an isolated pair of neutral Se and Y atoms, lowest electronic state found, spin-unrestricted by scalar-relativistic r²SCAN → difference between the numbers of majority- and minority-spin electrons at 0.3 Å 1, difference between the numbers of majority- and minority-spin electrons at 0.35 Å 1, difference between the numbers of majority- and minority-spin electrons at 0.4 Å 1, difference between the numbers of majority- and minority-spin electrons at 0.45 Å 1, difference between the numbers of majority- and minority-spin electrons at 0.5 Å 1, difference between the numbers of majority- and minority-spin electrons at 0.6 Å 1